First-principles data

r2SCAN run on zinc-blende SiGe (#216), P_Si–F_i complex, an ordered alloy, charge 0, Cs symmetry finished: bond length F-Si (at the defect, 64-site cell, one k-point) = 1.809 Å, mean distance from P to 4 Ge neighbours (for the defect's P, 64-site cell, one k-point) = 2.430 Å, net spin moment = 0 μB